Q: What does r2SCAN give for YCrO4F (C2/m)?
A: The upper limit of the phonon spectrum is 1080 cm^-1, the highest zone-centre LO frequency is 1080 cm^-1, the arithmetic mean of the phonon frequencies is 380 cm^-1, the Debye temperature from the first moment of the phonon density of states is 730 K, the largest phonon band gap is 331 cm^-1 and the phonon zero-point energy EZP is 70.8 meV atom⁻¹.

Task: estimate the r2SCAN+rVV10 result for ScInSe2 (R-3m, no. 166) (remark: may be too low, without LO-TO splitting).
Answer: upper limit of the phonon spectrum 295 cm^-1